Calculated properties

SevenNet-0 (machine-learned potential) run on C4 V1 Zr3 in Pm-3m finished: E_f = -0.56 eV atom⁻¹
rev-vdW-DF2 run on Ga2 Ge2 Te5 in P-3m1 finished: D(E) averaged from about 0.2 eV below to about 0.2 eV above E_F = 0.384 states/eV per atom
GGA-PBEsol run on O5 Sb1 Ta1 in Pmmm (remark: without LO-TO splitting) finished: highest-frequency Γ mode without LO–TO splitting = 982 1/cm
PBE0@PBE run on tin monoxide in Pmn21, +1% uniaxial strain along [001], other dimensions held finished: calculated E_g^dir = 3.231 eV; vs measured: unstrained SnO (P4/nmm): smallest direct gap 2.27 eV